DFT results

At the PBE+D3(BJ) level, AlB₃N₃P in P3m1, trigonal shows a lattice constant a of 2.569 Å, a lattice constant c of 11.55 Å, a density of 3.332 g/cm³, a mean distance to the nearest neighbour of 1.676 Å, a shortest distance from B to its first shell of neighbours of 1.561 Å and a longest distance from B to its first shell of neighbours of 1.610 Å.

At the DFT (LDA) level, W₄As₃Te₂Br₃ in Pm, monoclinic shows a density of states within about 0.4 eV of the Fermi level of 0.492 states/eV per atom.

At the DFT-PBEsol level, Ga2AlInAs3Sb in Pmm2 (-3% biaxial strain in the (010) plane) (remark: doubtful) shows an energy relative to the unstrained cell of 18.42 meV/atom.

At the r²SCAN+D3(BJ) level, WReS₄ in P6̄m2, hexagonal shows a volume of 18.0 Å³/atom.

At the DFT-r2SCAN level, Li₂CdSiS₄ in I4̄, tetragonal shows a shear modulus (Hill average) of 19.08 GPa, a Young's modulus (Hill average) of 49.94 GPa, an elastic constant C11 of 60.91 GPa, an elastic constant C12 of 28.99 GPa and an elastic constant C13 of 38.16 GPa.

According to PET-OMat-S (machine-learned potential), CrVO4-type PVO4 in Cmcm (-3.6% uniaxial strain along [100], other dimensions held) (remark: not the ground state) has an energy relative to the unstrained cell of 13.31 meV/atom and a uniaxial stress, positive in tension of -10.86 GPa.

According to rev-vdW-DF2, ordered In₀.₅Sc₀.₅N in P3m1, trigonal (under uniaxial strain of +2% in the [11̄00] direction, other dimensions fixed) has an energy relative to the unstrained cell of 3.977 meV/atom and a uniaxial stress, positive in tension of 4.148 GPa.

According to PET-OMat-S (machine-learned potential), YAlO3 in R-3c (-3.6% uniaxial strain along [0001]) (remark: without LO-TO splitting) has a highest zone-center phonon of 762 cm-1.

At the DFT-PBE level, KAlZr₂O₆ in Amm2, orthorhombic shows an electron effective mass of 0.64 m_e.

According to GFN1-xTB (tight binding), In2PAs in Pm (+1% biaxial strain in the (001) plane) has an energy relative to the unstrained cell of 1.655 meV/atom and a mean in-plane stress, positive in tension of 0.964 GPa.

At the WC level, TiCr₂Sn₆ in C222, orthorhombic shows a density of states within about 0.2 eV of the Fermi level of 0.682 states/eV per atom, a spin polarisation near the Fermi level of 4.98 % and a largest spin moment on one atom of 2.806 μB.

At the DFT-r2SCAN level, Mg₁₄VGa in Amm2, orthorhombic shows a calculated band gap of 0.00 eV.

According to DFT-PBEsol, HgZnS2 in P3m1 (+4.5% shear strain between [1-100] and [11-20]) has an energy relative to the unstrained cell of 2.848 meV/atom and a shear stress of 0.905 GPa.

According to DFT-HSE06, Si₂N₂O in Cmc2₁, orthorhombic (uniaxial [100] strain of +1%) has a calculated band gap of 6.36 eV.

At the RPBE level, Ta₂Nb₂C₂TeS in Pmm2, orthorhombic (uniaxial [010] strain of +1%) shows a volume of 15.4 Å³/atom.

At the DFT-PBEsol level, TaVO₄ in Cmmm, orthorhombic (remark: not the ground state) shows a magnetic moment of 0.00 μB/atom.